r2SCAN+rVV10 predicts that In24RhAs7Se48 (space group P1) has a ΔH_f of -0.51 eV/atom.
r2SCANh predicts that ZrVO4 (space group P2/c) has a cell volume per atom of 10.3 Å^3/atom.
DFT (r2SCAN) gives Zr7Ta8GaC16 (space group P-1) a cell volume per atom of 11.9 Å^3/atom.
DFT (r2SCAN) gives MnZn (space group Fd-3m) a B_0 of 92 GPa.
r2SCANh gives Mg2CdZn2Se5 (space group Imm2) a computed bandgap energy of 2.53 eV.
DFT (r2SCAN) predicts that the Zn interstitial in Zr4CN3 (space group R-3m) has an E_b of one added Zn atom of -7.06 eV, a voltage for inserting one zinc atom of -3.53 V, a lattice volume expansion due to a single zinc interstitial of 16.3 Å^3 and a M_tot(host cell + one Zn atom) − M_tot(host cell) of 0.00 μB.
DFT (r2SCAN) gives CuInGeSe4 (space group I-4) a crystallographic density D_x of 5.39 g cm⁻³, an energy relative to the most stable decomposition products of -2 meV per atom and an energy of cohesion of 3.35 eV/atom.
r2SCAN+rVV10, against HSE06's band edges gives the Ni interstitial in stannite-type Cu2CdSnTe4 a depth of the donor charge transition level from the CBM of 0.22 eV and a deepest defect level measured from the nearest band edge of 0.22 eV.
DFT (r2SCAN) gives Fe7Ni5 (space group P4/mmm) a ΔH_f of -0.08 eV/atom.
DFT (r2SCAN) gives the (130) face of Hf3GeN (space group Cmcm) (remark: on (130), next to Hf) a NH3 dissociation barrier relative to the adsorbed molecule at the r2SCAN level of 0.65 eV, an E_ads(dissociated NH3, adjacent fragments, r2SCAN) of -2.41 eV and a r2SCAN transition-state energy for NH3 dissociation of -0.557 eV.
r2SCAN+rVV10 predicts that CdGaAl3Sb4Se (space group R3m) has a crystallographic density D_x of 4.76 g cm⁻³, an energy relative to the most stable decomposition products of 19 meV per atom and an energy of cohesion of 3.27 eV/atom.
DFT (r2SCAN) gives the (10-12) face of BaCuP (space group P6_3/mmc) a r2SCAN-calculated energy of nondissociative adsorption of CH4 of -0.18 eV.
DFT (r2SCAN) predicts that the (100) face of CsCuTe3 (space group C2/c) has an ionisation potential from a semi-local functional of 4.16 eV and an EA (semi-local DFT) of 3.63 eV.
DFT (r2SCAN) gives the (001) face of Pd2Se3 (space group Pmmn) an ionization potential (IP) of 4.96 eV.
DFT (r2SCAN) predicts that Pb3O4 (space group Pbam) has a conduction-band effective mass of 0.57 m₀.
hybrid DFT (HSE06) predicts that CuSbS3 (space group R-3) has a computed E_g (direct) of 1.20 eV, a computed band gap including spin-orbit coupling of 1.17 eV, a crystallographic density D_x of 4.04 g cm⁻³ and an energy relative to the most stable decomposition products of 56 meV per atom.